Computed values

CoHfNbSi2 (C2/m) / BEEF-vdW / volume 14.9 Å³ per atom
CGeSi (P1), neutral silicon antisite on the germanium site (Si(Ge)) (site 4 of 4), 48-atom cell, from the pure elements / LDA (remark: doubtful: it includes the strain energy of another functional's geometry) / formation energy -0.50 eV
Al10CuIrW4 (P4/mmm), neutral iridium antisite on the tungsten site (Ir(W)) (site 1 of 3), 32-atom cell, from the pure elements / GGA-PBEsol / formation energy -1.08 eV
In8S3Se3Te2 (Cm), 2D sheet, 1 layer / r2SCAN+D3(BJ) / mean distance to the nearest neighbour 2.628 Å / height between the outermost atoms 5.699 Å / lattice constant a 4.043 Å / lattice constant b 13.94 Å
Heusler MnCo2Si (Fm-3m), Sc substituting for Co, 1 in 16 / r²SCAN / density of states within about 0.4 eV of the Fermi level 0.267 states/eV per atom / net spin moment of the cell 40 μB / largest spin moment on one atom 3.229 μB
Ta3W8Zr (P3m1) / PET-OMat-S (machine-learned potential) / formation energy 0.03 eV per atom
Pd3SiSr (P4/nmm) / OFR2 / density of states within about 0.4 eV of the Fermi level 0.401 states/eV per atom
CrCuS3Sr (P2_1/m), neutral copper interstitial (Cu(i)), 24-atom cell / r²SCAN / largest shift of a host atom 0.257 Å
rutile O2Ti (110) (P4_2/mnm), 9.8 Å film / HSE06 / electron affinity 5.51 eV; vs experiment: O2Ti (rutile, P42/mnm): electron affinity 3.9 eV (approximate)
Cl4KRbTl2 (P2/m) / AM05 / calculated widest gap near the Fermi level 3.680 eV / calculated gap between filled and empty levels 3.680 eV
B11 TiAg (P4/nmm), In substituting for Ti, 1 in 16 / r2SCAN+D3(BJ)-ATM / density of states within about 0.4 eV of the Fermi level 0.518 states/eV per atom
NbS3-I, bismuth substitutional on niobium (Bi(Nb)) (site 1 of 2), 1 in 8 / PBEsol+DMFT / largest lasting moment of a d shell in the paramagnet 0.093 μB / largest instantaneous moment of a d shell 1.651 μB